{"compound": "bixbyite In2O3", "space_group": "Ia-3", "system": "Fe on In's site, charge +2, spin 3/2, on the In site with 6 O at a mean 2.18 Å, about S6 symmetry, nucleus: In with 6 O at 2.10 to 2.33 Å, 3.33 Å from the atom with the most spin, mean of 6 alike", "method": "PBEsol on HSE06 geometries", "remark": "the sign means little, as η is near 1", "¹¹⁵In nuclear quadrupole coupling constant [MHz]": 164}
{"compound": "InGaZnO4", "space_group": "P2/m", "system": "N on O's site, Ga and Zn ordered in rows, charge +1, spin 1, on the O site with 2 Ga and 2 Zn at a mean 1.99 Å, about Cs symmetry, nucleus: In with 6 O at 2.14 to 2.21 Å, 4.59 Å from the atom with the most spin, mean of 2 alike", "method": "PBEsol on HSE06 geometries", "remark": "this charge is never the stable one", "¹¹⁵In nuclear quadrupole coupling constant [MHz]": 139, "N↑ − N↓ in the atom's Voronoi cell [electrons]": 0.001}